Tl$_{2}$PdBrCl$_{3}$ in Amm2
functional: r2SCAN+rVV10 shifted to the HSE06 gap
calculated E$_{onset}$ − E$_{g}$: 1.78 eV
direct optical absorption onset E$_{onset}$ at 10 μm⁻¹: 4.08 eV
α$_{direct}$ at λ = 589 nm: 0.00 per μm
ideal PCE at 0.5 μm absorber thickness (direct transitions only): 2.6 %

ScZrS$_{3}$ in P-6c2
functional: DFT (r2SCAN)
plasma frequency: 2.85 eV
√⟨v_F²⟩: 5.54 ×10⁵ m/s
ρ·λ: 34.4 ×10⁻¹⁶ Ω m²
minimum plasma energy ħω_p: 1.56 eV
maximum Drude plasma frequency: 4.42 eV
resistivity × MFP along the best axis: 15.4 ×10⁻¹⁶ Ω m²

BeAl$_{2}$SiN$_{4}$ in I-42m
functional: DFT (r2SCAN)
band gap pressure coefficient: 0.7 meV/GPa
calculated ∂E$_{g}$/∂(ln V): -0.15 eV
calculated direct-gap volume deformation potential a$_{V}$: -0.15 eV
K: 219 GPa

CaGa$_{2}$S$_{4}$ (calcium gallium sulfide) in Cccm
functional: DFT (r2SCAN)
elastic stiffness C44: 13.7 GPa
elastic stiffness C55: 25.1 GPa
elastic stiffness C66: 28.6 GPa